AlBSb2 (No. 187) / PET-OMAD-S (machine-learned potential) (remark: doubtful: it includes the strain energy of another functional's geometry) / heat of formation 1.00 eV per atom
Mg3CdSe2Te2 (Pmmm) / r2SCAN / heat of formation -0.98 eV per atom